Computed values

Q: What does PBEsol give for BST50 (Amm2, no. 38) (at 6 GPa)?
A: The a is 7.785 Å, the lattice parameter b is 5.508 Å, the lattice constant c is 5.508 Å, the mass per unit volume is 5.860 g/cm3, the average nearest-neighbor distance is 2.093 Å and the d_min(Sr–first shell) is 2.708 Å.

Q: What does PBE give for HfTiNi2Si4 (Pm, no. 6) (-1% uniaxial strain along [100])?
A: The a is 5.860 Å, the lattice parameter b is 2.931 Å, the lattice constant c is 6.689 Å, the mass per unit volume is 6.594 g/cm3, the average nearest-neighbor distance is 2.425 Å and the d_min(Hf–first shell) is 2.676 Å.

Q: What does PBEsol give for In3Al3P4As2 (Cm, no. 8)?
A: The a is 15.03 Å, the lattice parameter b is 4.055 Å, the lattice constant c is 9.660 Å, the mass per unit volume is 4.098 g/cm3, the average nearest-neighbor distance is 2.425 Å and the conventional unit cell angle β is 105.8 degrees.

Q: What does r2SCAN give for high quartz (silica) (-0.5% uniaxial strain along [0001])?
A: The a is 5.073 Å, the lattice constant c is 5.516 Å, the mass per unit volume is 2.435 g/cm3, the average nearest-neighbor distance is 1.608 Å, the d_min(O–first shell) is 1.608 Å and the distance from oxygen to the furthest atom in its first coordination sphere is 1.608 Å.
Experimentally, unstrained SiO2 (β-quartz, P6222) has a = 5.02, c = 5.48 Å and a density of 2.53 g/cm³ (high-temperature form).